Computed values

compound & space group & case & experimental value & theory & remark & ω_max(Γ) [1/cm] \\
\hline
SbNS2F6 & No. 12 & - & - & PBEsol+D3(BJ) & without LO-TO splitting & 1529 \\
V2CN & No. 156 & on the lattice of Ta2CN & - & PBEsol & without LO-TO splitting & 444 \\
KTaO3 & Pm-3m & +3.6% shear strain between [001] and [110] & unstrained KTaO3 (cubic perovskite, Pm-3m): highest zone-centre phonon = 838 cm⁻¹ (295 K, infrared reflectance) & HSE06 & without LO-TO splitting & 546 \\
MgCaCs2As2 & No. 115 & - & - & PET-MAD-S 1.6 (machine-learned potential) & without LO-TO splitting & 246 \\
ZnPd4La & No. 65 & -3% biaxial strain in the (100) plane & - & HSE06 & without LO-TO splitting & 261 \\
Al2CuNi & No. 225 & - & - & PBEsol & without LO-TO splitting & 318 \\
CdRbP & No. 194 & on the lattice of KCdP & - & PBEsol & without LO-TO splitting & 286 \\
Sr2OI2 & Ibam & +2% biaxial strain in the (100) plane, other dimensions held & - & r2SCAN & without LO-TO splitting & 435 \\
Pd3Mg2Sb & No. 164 & - & - & PBEsol & without LO-TO splitting & 265 \\
GaIn5N5As & No. 156 & - & - & MACE-MPA-0 (machine-learned potential) & without LO-TO splitting & 585 \\
TaTi2ZrGe2 & No. 99 & - & - & PET-OMat-S (machine-learned potential) & without LO-TO splitting & 336 \\
V3TiC2P2 & No. 156 & - & - & HSE06 & without LO-TO splitting & 660 \\
CsCl2 & No. 12 & - & - & PET-OMat-S (machine-learned potential) & without LO-TO splitting & 340 \\
Sb4S3SeTe2 & No. 160 & - & - & rVV10 & without LO-TO splitting & 235 \\
AlPtF6 & No. 12 & - & - & r²SCAN+rVV10 & without LO-TO splitting & 669 \\
TaMg3N3 & No. 63 & +1% biaxial strain in the (100) plane & - & MACE-MPA-0 (machine-learned potential) & without LO-TO splitting & 785 \\
VTiHfN3 & No. 156 & +1.6% biaxial strain in the (0001) plane & - & r2SCAN & without LO-TO splitting & 564 \\
Pd3Al2 & I4/mmm & - & - & PBEsol & without LO-TO splitting & 307 \\
Y2InTaO7 & Ama2 & - & - & MACE-MPA-0 (machine-learned potential) & without LO-TO splitting & 861 \\
InTlCuAgSe4 & No. 82 & - & - & r2SCAN & without LO-TO splitting & 209 \\
α-O & - & - & - & LDA & without LO-TO splitting & 1603 \\
ZnBe2MgS4 & No. 111 & -1% biaxial strain in the (001) plane & - & HSE06 & without LO-TO splitting & 576 \\
CuHg7 & No. 69 & - & - & PBEsol & without LO-TO splitting & 140 \\
PuCs2Cl6 & No. 164 & +0.8% biaxial strain in the (11-20) plane & - & PET-OMat-S (machine-learned potential) & without LO-TO splitting & 279 \\